Computed values

Compound & System & Functional & Remark & Result \\
\hline
amorphous In-Ga-Zn oxide (In:Ga:Zn = 4:1:1) & In atom (bonded to 6 O at 2.12 to 2.46 Å), defect-free, quenched sample 2 & r2SCAN with semicore states & such values missed their lab check, which had only other elements; a learned potential made the glass & nuclear quadrupole interaction constant C_Q(¹¹⁵In) 304 MHz \\
WO(C$_2$H$_5$)Cl$_3$* → WOCl$_3$* + C$_2$H$_5$* on W(110) & - & harmonic transition-state theory on rev-vdW-DF2 & this method missed its lab check on barriers; a lower path, on which other bonds change too, may exist; only an estimate, as no saddle converged & lg(k$_{fwd}$/s⁻¹) at 200 °C 0.9; lg(k$_{fwd}$/s⁻¹) at 300 °C 2.9; lg(k$_{fwd}$/s⁻¹) at 400 °C 4.3; log10 of the reverse rate constant in s⁻¹ at 300 °C, per site at unit coverages -5.1 \\